We ran GW (G₀W₀@PBE) on SrHF (F-43m) and found that its calculated band gap E_g is 7.41 eV.

We ran r²SCAN+SOC on TaTiIr4 (No. 216) and found that its calculated band gap E_g is 0.00 eV.

When a sheet of Zr2SSe2Te (+1% biaxial strain in its plane) is calculated with DFT-PBE (remark: doubtful), the electronic density of states near the Fermi level (within about 0.2 eV) is 0.103 states/eV per atom.

We ran PET-OMAD-S (machine-learned potential) on In3Ag5O4 (No. 12) and found that its cell volume per atom is 19.1 Å^3/atom.

We ran PET-OMat-S (machine-learned potential) on Si2CGe (No. 156) and found that its cell volume per atom is 15.4 Å^3/atom.

When AlB3N2P2 (No. 156) is calculated with PBE+D3(BJ), the formation energy from the elements is -0.26 eV atom⁻¹.

When MoSi3O8 (No. 115) (under 12 GPa) is calculated with DFT-PBE, the cell volume per atom is 9.4 Å^3/atom.

When Co4OsN4 (No. 215) (constrained to the Mg4OsN4 lattice) is calculated with DFT-PBE, the DOS spin polarization near E_F is -36.82 % and the largest local magnetic moment (spin contribution) is 1.869 μB.

When FeCo2Ni2 (No. 139) is calculated with DFT-PBE, the unit-cell parameter a is 2.482 Å, the lattice parameter c is 17.97 Å, the theoretical density is 8.729 g/cm^3 and the mean nearest-neighbour distance is 2.472 Å.

We ran DFT-PBE on MnNbAs2 (No. 164) (remark: doubtful: it relaxed to a cell whose proportions differ from the given one's by over 8%) and found that its cell volume per atom is 17.6 Å^3/atom.

We ran DFT-PBE on KLiTa2O6 (R3) and found that its cell volume per atom is 12.9 Å^3/atom.

We ran PET-MAD-S 1.6 (machine-learned potential) on fluorite-type PtGa2 and found that its formation energy from the elements is -0.63 eV atom⁻¹.

We ran DFT-PBEsol on MgSiO3 (No. 12) (biaxially strained by +4.5% in the (001) plane) and found that its longest Mg–X distance (X = first-shell neighbor) is 2.468 Å and its strain perpendicular to the (001) plane is -1.469 %.

We ran DFT-PBEsol on Li4RuIrO6 (No. 5) (biaxially strained by +0.8% in the (010) plane) and found that its net magnetic moment μ is 0.25 μB per atom.

We ran MACE-MPA-0 (machine-learned potential) on Ba2TiTaO6 (P4/mmm) (remark: without LO-TO splitting) and found that its ω_max(Γ) is 485 cm-1.

When SnBi4Te7 (No. 164) (biaxially strained by +2.4% in the (0001) plane) is calculated with HSE06@PBE (remark: doubtful: the step to a band edge, which was taken from another method's bands, may not hold here), the calculated minimum direct band gap is 0.401 eV.